First-principles data

amorphous InGaZnO4 of low density (5.53 g/cm³), H atom (neighbours Zn at 1.63 Å (which has 3 O), Zn at 1.74 Å (3 O), In at 2.30 Å (4 O); nearest O at 2.49 and 2.76 Å) at interstitial H (charge -1; as H on metal; nearest metals Zn at 1.6 Å, Zn at 1.7 Å, In at 2.3 Å, Ga at 3.3 Å and Zn at 3.5 Å) by LAK on r2SCAN geometries (remark: such values missed their lab check, which had only other elements; a learned potential made the glass; usually not the lowest form at this charge) -> C_Q(²H) 0.071 MHz, quadrupolar asymmetry parameter ηQ 0.47